Computed values

compound & system & functional & remark & dissociation energy at 0 K [eV] \\
\hline
the gas-phase dissociation Mo(N2)⁺ → Mo⁺ + N2 & - & ωB97M-V//ωB97X-D3(BJ) & not checked against measurements & 0.62 \\
gas-phase dissociation SiMe2(CF3)⁺ → SiMe(CF3) + CH3⁺ & - & ωB97M-V//ωB97X-D3(BJ) & not checked against measurements & 5.21 \\
gas-phase dissociation ZnCl2(PMe3)⁻ → ZnCl2⁻ + PMe3 & - & ωB97M-V//ωB97X-D3(BJ) & not checked against measurements & 0.32 \\
gas-phase dissociation GaMe2(CH2Ph)⁺ → GaMe(CH2Ph)⁺ + CH3 & - & ωB97M-V//ωB97X-D3(BJ) & not checked against measurements & 1.57 \\
gas-phase dissociation Sn(O)Me⁺ (rearranged) → SnO⁺ + CH3 & - & ωB97M-V//ωB97X-D3(BJ) & not checked against measurements & 4.81 \\
InCl2(NH3)⁺ → InCl2⁺ + NH3 (gas phase) & - & ωB97M-V//ωB97X-D3(BJ) & not checked against measurements & 2.02 \\
gas-phase dissociation BuPO3H2⁺ (rearranged) → CH2CH2P(O)(OH)2⁺ (rearranged) + C2H5 & parent molecule: butylphosphonic acid & ωB97M-V//ωB97X-D3(BJ) & not checked against measurements & 2.72 \\
gas-phase cleavage of the parent ion SiS2⁺ into the fragment ion SiS⁺ and atomic S & - & ωB97M-V//ωB97X-D3(BJ) & not checked against measurements & 3.33 \\
gas-phase dissociation SnMeBr⁺ → SnMe + Br⁺ & - & ωB97M-V//ωB97X-D3(BJ) & not checked against measurements & 6.63 \\
gas-phase reaction TiO(OH)⁻ → Ti(OH)⁻ + O & - & ωB97M-V//ωB97X-D3(BJ) & not checked against measurements; a ground state's spin is unsure & 7.06 \\
the gas-phase dissociation AcOEt⁺ → CH3CHOC(O)CH3⁺ + H & parent molecule: ethyl acetate & ωB97M-V//ωB97X-D3(BJ) & not checked against measurements & 0.79 \\
the gas-phase dissociation ZrF2(NMe2)⁺ → ZrF2 + NMe2⁺ & - & ωB97M-V//ωB97X-D3(BJ) & not checked against measurements; a ground state's spin is unsure; the ion is taken intact, though it has a lower isomer & 6.28 \\
neutral loss of Cl from rearranged gaseous SnHCl⁺ yielding the fragment ion SnH⁺ & - & ωB97M-V//ωB97X-D3(BJ) & not checked against measurements & 2.63 \\
gas-phase reaction CHClBr2⁻ (weakly bound complex) → CHBr2 + Cl⁻ & - & ωB97M-V//ωB97X-D3(BJ) & not checked against measurements & 0.88 \\
the gas-phase dissociation Ir(allyl)(CO)⁺ → Ir(allyl) + CO⁺ & - & ωB97M-V//ωB97X-D3(BJ) & not checked against measurements & 9.38 \\
SnCl2I⁻(g) → SnCl2(g) + I⁻(g) & - & ωB97M-V//ωB97X-D3(BJ) & not checked against measurements & 1.78 \\
GeF3I⁻(g) → GeF3(g) + I⁻(g) & - & ωB97M-V//ωB97X-D3(BJ) & not checked against measurements & 1.82 \\
the gas-phase dissociation SiPhF2⁺ → SiPhF⁺ + F & - & ωB97M-V//ωB97X-D3(BJ) & not checked against measurements & 6.33 \\
gas-phase fragmentation of AlF2I⁺ to F⁺ and neutral AlFI & - & ωB97M-V//ωB97X-D3(BJ) & not checked against measurements & 13.86 \\
gas-phase dissociation tBuBr⁺ (in loosely held pieces) → tBu⁺ + Br & parent molecule: tert-butyl bromide & ωB97M-V//ωB97X-D3(BJ) & not checked against measurements & 0.14 \\
gas-phase dissociation MoCp(CO)3⁻ → Mo(CO)3⁻ + Cp & - & ωB97M-V//ωB97X-D3(BJ) & not checked against measurements; may be wrong, to judge by measurements & 5.29 \\
the gas-phase dissociation MoCp(allyl)(CO)⁻ → MoCp(allyl)⁻ + CO & - & ωB97M-V//ωB97X-D3(BJ) & not checked against measurements; a ground state's spin is unsure & 2.26 \\
gas-phase reaction CH2FCH2⁻ (weakly bound complex) → C2H3F + H⁻ & parent molecule: 2-fluoroethyl radical & ωB97M-V//ωB97X-D3(BJ) & not checked against measurements & 2.40 \\
gas-phase Ga-atom loss from the Ga(AsH3)⁺ cation to form AsH3⁺ & - & ωB97M-V//ωB97X-D3(BJ) & not checked against measurements & 4.46 \\